Calculated properties

molybdenum disilicide [I4/mmm], free-standing 2.94 nm thick (110) film, 13-atomic-layer slab, ordered N adsorption on the top side at a coverage of 5.6 × 10¹⁴ atoms/cm²; DFT-r2SCAN (remark: not checked against measurements); adsorption energy per N atom relative to ½ N2 (negative = bound, no ZPE) -0.62 eV
AlPt [P2_13], free-standing 0.73 nm thick (100) film, 6-atomic-layer slab, both surfaces Al/Pt-terminated and cut 0.92 Å above the next Al/Pt layer, ordered N adlayer on the top surface at 4.2 atoms/nm²; PBEsol on rescaled r2SCAN geometries (remark: not checked against measurements); adsorption energy per N atom relative to ½ N2 (negative = bound, no ZPE) 0.64 eV